Calculations on a recoiling W atom in WSe2 (2H polytype, bonded to 6 Se, 150-atom cell at 0 K, at r2SCAN+rVV10's lattice, kicked along [-1 0.5 0.5 0.29], 24° from pointing at a bonded neighbour, on a line that passes 1.0 Å from the Se atom 2.3 Å ahead, one trajectory after a recoil of 35.7 eV) with r²SCAN molecular dynamics yield a kinetic energy of the primary knock-on atom at 1056.88 fs of 0.22 eV and a kinetic energy of the primary knock-on atom at 1589.38 fs of 0.18 eV.
With r²SCAN molecular dynamics, we obtain for a struck As lattice atom in cubic aluminum arsenide (F4̄3m, no. 216) (144-atom simulation box at 0 K, one trajectory at recoil energy 29.7 eV, 4 bonded Al neighbours, knock-on along [-0.2 -1 -0.57] at 29° to the direction towards one of them, Al atom 2.1 Å forward along the recoil axis and 1.2 Å off it) a kinetic energy of the primary knock-on atom at 6.49 fs of 27.50 eV, a kinetic energy of the primary knock-on atom at 7.82 fs of 26.39 eV, a kinetic energy of the primary knock-on atom at 12.03 fs of 21.83 eV, a kinetic energy of the primary knock-on atom at 18.39 fs of 16.55 eV, a kinetic energy of the primary knock-on atom at 27.73 fs of 13.91 eV and a kinetic energy of the primary knock-on atom at 40.52 fs of 9.71 eV.
Calculations on a struck Ga lattice atom in hexagonal gallium(III) nitride (P6₃mc, no. 186) (wz structure, 4 N nearest neighbours, 192 atoms at 0 K, kick direction [-0.52 1 -0.48 0.13], angular offset 41° from a neighbour bond, impact parameter 0.5 Å relative to the Ga atom 3.2 Å along the path, one simulation with 46.9 eV kinetic energy given to the PKA) with r²SCAN molecular dynamics yield a kinetic energy of the primary knock-on atom at 59.12 fs of 0.85 eV, a kinetic energy of the primary knock-on atom at 87.86 fs of 0.14 eV, a kinetic energy of the primary knock-on atom at 128.75 fs of 0.44 eV, a kinetic energy of the primary knock-on atom at 194.39 fs of 1.53 eV, a kinetic energy of the primary knock-on atom at 291.94 fs of 0.27 eV and a kinetic energy of the primary knock-on atom at 434.96 fs of 0.22 eV.
Calculations on a struck Hf lattice atom in hafnia (m-phase (baddeleyite), a < b < c, β = 99°, 7 oxygen neighbours, supercell of 192 atoms at 0 K, launched along [-1 -0.09 0.02], 47° from pointing at a bonded neighbour, closest approach of the path line 0.8 Å to the O atom 3.5 Å ahead, single 51.4 eV recoil event) with r²SCAN molecular dynamics yield a kinetic energy of the primary knock-on atom at 8.85 fs of 46.84 eV, a kinetic energy of the primary knock-on atom at 13.48 fs of 42.48 eV, a kinetic energy of the primary knock-on atom at 18.3 fs of 39.00 eV, a kinetic energy of the primary knock-on atom at 28.62 fs of 30.55 eV, a kinetic energy of the primary knock-on atom at 40.91 fs of 21.18 eV and a kinetic energy of the primary knock-on atom at 62.33 fs of 8.91 eV.